DFT results

lithium nickel vanadate (P4_122)
functional: r²SCAN+U
bulk modulus B: 135 GPa

Ba8Zr3Ta4O24 (Cmmm)
functional: a learned potential, on slabs that it relaxed and DFT didn't
area-weighted surface energy of the Wulff shape (MLIP-relaxed slabs, no DFT relaxation): 1.32 J/m2
relative area of the predominant {hkl} family on the equilibrium crystal shape (ECS), from MLIP-optimized slabs without DFT reoptimization: 38 %
flatness of the Wulff polyhedron based on surface slabs relaxed only with a machine-learned force field: 1.02
elongation of the equilibrium crystal shape from slabs relaxed with a machine-learned potential rather than DFT: 1.11
ECS sphericity from MLFF-relaxed slabs without DFT relaxation: 0.94

InAsTe3 (P2_1/m), neutral V_Te
functional: r²SCAN+rVV10
vacancy-induced change in total magnetic moment: 0.00 Bohr magnetons

lithium antimonate (Pnna), (011) face, against: InP
functional: r²SCAN+rVV10
remark: from the mean of two faces 1.9 eV apart; about 0.9 eV more on a face of like energy
semilocal ionisation potential IP = E_vac − EV: 7.08 eV
CBM depth below vacuum (semi-local functional): 3.91 eV

8H-silicon carbide
functional: r²SCAN
conduction-band density of states effective mass: 0.84 m0
hole density-of-states effective mass: 2.09 m0
closest approach in energy of the next band to the lowest conduction band in the vicinity of the CBM: 0.16 eV
smallest principal value of the conduction-band effective mass tensor: 0.35 m0
maximum directional electron effective mass: 0.42 m0
energy separation to the next conduction band at the CBM: 0.35 eV
lab value: SiC (alpha, wurtzite, P63mc): electron mass 0.6 m_e (300 K)

CoZr4(AsO4)6 (Pc)
functional: r²SCAN+U
volume: 15.6 Å3/atom

NaLiLa4Co2O12 (P2_1/c), element: O
functional: r²SCAN
formation energy of a surface O vacancy: -0.11 eV

K4CaSi2Se2S4 (C2)
functional: r²SCAN
hole self-trapping energy: 0.38 eV
STH level depth: 1.05 eV